crystal, space group, case, functional, result
PdF2-type nickel difluoride, Pa-3, temperature: 300, DFT-r2SCAN, share of the heat-carrying phonons' scattering that is by four-phonon collisions at 300 K by the Boltzmann equation in r2SCAN 4.8 %; free path beyond which half of the heat is carried at 300 K by the Boltzmann equation in r2SCAN 23.2 nm
Ag2 O4 Zn1, C2/m, temperature: 300, "Boltzmann equation in PET-MAD, on a structure that the potential relaxed and DFT didn't", "mean lattice thermal conductivity at 300 K by the Boltzmann equation in a learned potential 8.01 W/(m K); lattice thermal conductivity in its best direction at 300 K by the Boltzmann equation in a learned potential 9.41 W/(m K); lattice thermal conductivity in its worst direction at 300 K by the Boltzmann equation in a learned potential 5.59 W/(m K); ratio of the best direction's lattice thermal conductivity to the worst's at 300 K by the Boltzmann equation in a learned potential 1.68; mean lattice thermal conductivity with one isotope of each element at 300 K by the Boltzmann equation in a learned potential 8.06 W/(m K); mean width of the phonons, as a share of their frequency, at 300 K by the Boltzmann equation in a learned potential 3.10 %"